Simulation summary

| Formula | Symmetry | Method | Remark | Result |
|---|---|---|---|---|
| La2MnTaN5 | Cmc21 | DFT-r2SCAN | - | average QTAIM atomic volume of La 18.1 Å3; average QTAIM atomic volume of Mn 8.4 Å3; average QTAIM atomic volume of Ta 10.6 Å3; average QTAIM atomic volume of N 13.7 Å3 |
| MgInMoO4 | Imma | r2SCAN+U | - | B/G ratio 2.60; longitudinal acoustic velocity 6.35 km/s; transverse sound velocity 3.20 km/s; average speed of sound 3.59 km/s; Debye temperature TD 461 K; κL,min 1.3 W m-1 K-1 |
| Ag5SeF4 | I4/m | DFT-r2SCAN | - | reflectance at a wavelength of 450 nm 13 %; reflectance at a wavelength of 550 nm 13 %; reflectance at a wavelength of 633 nm 14 %; reflectance at a wavelength of 650 nm 14 % |
| ZnNi2TeO6 | Pnnm | r2SCAN+U shifted to the HSE06 gap | - | n (E ∥ a, λ = 589 nm) 2.04; refractive index along the b axis at 589 nm 2.08; n (E ∥ c, λ = 589 nm) 2.03 |
| Sc2RuIn2 | I4/mmm | DFT-r2SCAN | - | 3d-projected local density of states at the Fermi level per eV per scandium atom 0.44; 4d-projected local density of states at the Fermi level per eV per ruthenium atom 0.13; 5s-projected local density of states at the Fermi level per eV per indium atom 0.083; 5p-projected local density of states at the Fermi level per eV per indium atom 0.38 |
| La3NiAl3Sn2 | P-62m | DFT-r2SCAN | - | average La Bader charge 1.32 e; average Ni Bader charge -1.33 e; average Al Bader charge 0.10 e; average Sn Bader charge -1.47 e |
| Zr2CoGa2 | C2/m | DFT-r2SCAN | - | shear modulus μ 63.6 GPa; modulus of elasticity 163 GPa; negative ratio of transverse to axial strain 0.28; density 7.32 g cm⁻³; bulk modulus B 125 GPa; Ranganathan–Ostoja-Starzewski anisotropy index 0.92 |
| La2NiRh3 | R-3m | DFT-r2SCAN | - | elastic constant C11 200 GPa; elastic constant C12 103 GPa; elastic constant C13 103 GPa; elastic constant C33 216 GPa; elastic constant C44 31.0 GPa; elastic constant C14 11.8 GPa |
| CaPd3PtB | P6/mmm | DFT-r2SCAN | - | mean atomic volume 16.0 Å³ per atom |
| BaH6F8 | P-62c | DFT-r2SCAN | - | distance to the convex hull 0.0 meV atom⁻¹; atomisation energy per atom 3.76 eV/atom; density 3.00 g cm⁻³ |
| Ag6SeS2 | C2/m | DFT-HSE06 | - | calculated bandgap 0.72 eV |
| Mg4Rh5Zn | P4/mmm | DFT-r2SCAN | - | mean atomic volume 14.5 Å³ per atom |
| Dy4Rh7Ge6 | Im-3m | DFT-r2SCAN | - | bulk modulus B 147 GPa |
| Li6MgH8 | Fm-3m | DFT-HSE06 | - | calculated bandgap 4.73 eV |
| NaCrW2O8 | P2/c | r2SCAN+U | - | me* 2.60 m0 |
| Y12Cu6In | Im-3 | DFT-r2SCAN | - | Vzz at the Y nucleus -3.45 ×10²¹ V/m²; Y quadrupolar asymmetry parameter ηQ 0.38; Vzz at the Cu nucleus 7.11 ×10²¹ V/m²; Cu quadrupolar asymmetry parameter ηQ 0.87; absolute value of the nuclear quadrupole coupling constant of copper 37.8 MHz; highest Cu NQR frequency 21.1 MHz |
| rubidium thiocyanate (RbSCN) | Pnma | r2SCAN+rVV10 | - | mh* along b 2.1 m0; effective hole mass along the crystallographic c axis 5.5 m0 |
| Na2YHgF8 | P-1 | DFT-HSE06 | - | size of the largest magnetic moment inside any mercury atomic sphere 0.35 μ_B; size of the largest magnetic moment inside any fluorine atomic sphere 0.17 μ_B |
| Rb3LiU2Te6 | C2/m | r2SCAN+rVV10 | - | density of states at the Fermi energy including spin-orbit interaction 0.40 per eV per atom |
| rock salt dysprosium antimonide | - | r2SCAN+rVV10 | - | 5d-projected local density of states at the Fermi level per eV per dysprosium atom 0.13; 5s-projected local density of states at the Fermi level per eV per antimony atom 0.00; 5p-projected local density of states at the Fermi level per eV per antimony atom 0.091 |
| La4As3Te | Pmmm | r2SCAN+rVV10 | - | shear modulus μ 41.0 GPa; modulus of elasticity 103 GPa; negative ratio of transverse to axial strain 0.25; density 6.19 g cm⁻³; bulk modulus B 69.5 GPa; Ranganathan–Ostoja-Starzewski anisotropy index 1.2 |
| Zr4TcZn3 | P4/mmm | DFT-r2SCAN | - | reflectance at a wavelength of 450 nm 52 %; reflectance at a wavelength of 550 nm 55 %; reflectance at a wavelength of 633 nm 54 %; reflectance at a wavelength of 650 nm 53 % |
| CAs2O5 | P1 | r2SCAN+rVV10 | - | electron effective mass m* (in-plane) 2.4 m0; density of states effective mass for electrons 5.7 m0; Nc at 300 K 3.4e+20 cm⁻³; energy separation between the two lowest conduction bands 0.20 eV; hole effective mass 2.0 m0; hole mass mh along the layers 7.6 m0 |
| 6H-perovskite Ba3TmRu2O9 | - | DFT-r2SCAN | 4f levels left out; 4f moments left out | band gap pressure coefficient 16.1 meV/GPa; calculated band gap volume deformation potential -2.17 eV; fractional change in magnetic moment per fractional change in volume 0.14; bulk modulus B 135 GPa |